First-principles data

According to PET-OMat-S (machine-learned potential), trigonal ordered PdPtSi0.5Ge0.5 (P3m1, trigonal) ((2+2) SL) has an atomic volume of 16 Å³ per atom.